Simulation summary

PBEsol ΔSCF on r2SCAN+rVV10 geometries predicts that a surface Ga atom (bonded to 3 N, and to Mo of the adsorbate; level with the adsorbate-free surface's top heavy atom) beside intact adsorbed Mo(CO)6 on clean (10-10) surface of GaN (surface concentration Γ = 1.01 nm⁻²) (remark: its lab check passed, but had no case like this; its calibration, in a metal, may not carry over) has a core-level Ga 2p3/2 binding energy (from the vacuum level of the adsorbate-free surface, calibrated to one measured line) of 1122.41 eV.
PBEsol ΔSCF on r2SCAN+rVV10 geometries predicts that a surface Ga atom (bonded to 3 O, and to Cl of the adsorbate; 0.3 Å below the adsorbate-free surface's top heavy atom) beside reacted MoO2Cl2 (split into ClMoO2 (on Ga and O) and Cl (on Ga)) on bare (010) face of beta-Ga2O3 (surface concentration Γ = 0.73 nm⁻²) (remark: its lab check passed, but had no case like this; the surface is metastable, as it has a lower form; its calibration, in a metal, may not carry over; other products may be lower) has a core-level Ga 2p3/2 binding energy (from the vacuum level of the adsorbate-free surface, calibrated to one measured line) of 1123.06 eV.